compound	space group	case	functional	remark	change in work of separation per Al solute atom vs. the undoped crystal, without surface relaxation [eV]	rigid-block cohesive strength estimated at the separation of maximum traction in r2SCAN [GPa]	relative change in cohesive strength vs. the pure crystal (estimated at the r2SCAN peak-stress separation) [%]
hexagonal tantalum nitride	P-6m2, No. 187	cleavage fracture on a (10-10) plane decorated with Al_Ta substitutional defects, WC-type lattice, Al density 2.95 nm⁻² or 1 in 4 primitive plane cells, charge-neutral cell, cut between atomic layers 1.70 Å apart, exposing N on one side and Ta on the other	RPBE on rescaled r2SCAN geometries	not checked against measurements; may be of another magnetic state	-2.57	43.2	-21.9